Q: What does HSE06 give for Zr on La's site in amorphous La2Si2O7 (mean over sites) (remark: this method missed its lab check; a learned potential made the glass)?
A: The ε$_{vert}$(0→+1) − E$_{VBM}$ is 3.38 eV, the E$_c$ − E$_{vert}$(0→+1) is 2.48 eV, the ε$_{vert}$(-1→0) − E$_{VBM}$ is 2.58 eV and the E$_c$ − E$_{vert}$(-1→0) is 3.26 eV.

Task: estimate the r2SCAN+rVV10 result for a-Si$_{0.79}$B$_{0.21}$O$_{1.175}$N$_{0.48}$ (remark: a learned potential made the glass).
Answer: longitudinal wave velocity 6.90 km/s and transverse sound speed c$_T$ 4.05 km/s

Task: estimate the r2SCAN+rVV10 result for a-Sb$_{11}$Te$_{69}$Se$_{11}$S$_9$ (remark: a learned potential made the glass; this method failed its lab check; its conductivities tend to be low).
Answer: k$_{AF}$ (T = 300 K) 0.146 W/mK and thermal diffusivity a (T = 300 K) 0.124 mm²/s

Task: estimate the r2SCAN+rVV10 result for a-Ge$_{28}$Si$_{10}$As$_{10}$Se$_{52}$ (remark: a learned potential made the glass; its conductivities tend to be high).
Answer: κ$_{min}$ (Cahill-Pohl, 300 K) 0.33 W/mK, high-T Cahill-Watson-Pohl minimum thermal conductivity 0.33 W/mK, longitudinal wave velocity 2.60 km/s and transverse sound speed c$_T$ 1.48 km/s

Q: What does r²SCAN give for a-(Ta$_2$O$_5$)$_{0.709}$(BaO)$_{0.291}$ (remark: a learned potential made the glass)?
A: The ε(0) is 17.759.

Task: estimate the r2SCAN with HSE06's shift result for amorphous Ge49Sb18Se33 (remark: a learned potential made the glass; this method failed a lab check: Tauc gap, between like materials).
Answer: calculated Tauc gap energy E$_T$ 0.354 eV

Task: estimate the r²SCAN result for Fe$_{73}$Nb$_{10}$B$_{17}$ amorphous alloy (remark: a learned potential made the glass).
Answer: mass density (ρ) 7.562 g cm⁻³, mean coordination number ⟨r⟩ 12.295, mean bond distance 2.531 Å and energy of formation ΔE$_f$ 0.039 eV/atom

Q: What does r2SCAN+rVV10 give for amorphous Sn51In49 oxide (remark: a learned potential made the glass; this method failed its lab check; its conductivities tend to be low)?
A: The harmonic (Allen-Feldman) thermal conductivity at 600 K is 0.905 W/mK.

Q: What does HSE06 give for substitutional Tl on the Al site (Tl$_\text{Al}$) in a-Al$_{40}$O$_{60}$ (at.%) (site-averaged) (remark: this method missed its lab check; a learned potential made the glass; only 2 of 6 sites gave a value)?
A: The ε$_{vert}$(+1→0) − E$_{VBM}$ is 1.88 eV and the E$_c$ − E$_{vert}$(+1→0) is 3.67 eV.

Q: What does r2SCAN+rVV10 give for a-Al$_{0.58}$Si$_{0.42}$O$_{0.684}$N$_{0.684}$ (remark: a learned potential made the glass; this method failed its lab check; its conductivities tend to be low)?
A: The harmonic (Allen-Feldman) thermal conductivity at 100 K is 0.509 W/mK, the harmonic (Allen-Feldman) thermal conductivity at 150 K is 0.811 W/mK, the harmonic (Allen-Feldman) thermal conductivity at 200 K is 1.04 W/mK, the harmonic (Allen-Feldman) thermal conductivity at 250 K is 1.21 W/mK, the harmonic (Allen-Feldman) thermal conductivity at 400 K is 1.51 W/mK and the harmonic (Allen-Feldman) thermal conductivity at 500 K is 1.61 W/mK.

Q: What does HSE06 give for substitutional S on the O site (S$_\text{O}$) in a-Y$_{40}$O$_{60}$ (at.%) (site-averaged) (remark: this method failed its lab check; a learned potential made the glass)?
A: The (1+/2+) double donor level above the valence band is 2.44 eV, the (1+/2+) double donor level below the conduction band is 2.72 eV, the (0/1+) donor level above the valence band is 0.98 eV, the (0/1+) donor level below the conduction band is 4.18 eV, the (0/2+) transition level above the valence band is 1.71 eV and the (0/2+) transition level below the conduction band is 3.45 eV.

Q: What does r2SCAN+rVV10 give for amorphous Zn52Ga38Si10 oxide (remark: a learned potential made the glass)?
A: The mean Born effective charge (BEC) on gallium atoms is 2.86 e, the mean Born effective charge (BEC) on oxygen atoms is -1.94 e, the mean Born effective charge (BEC) on silicon atoms is 3.20 e and the mean Born effective charge (BEC) on zinc atoms is 2.12 e.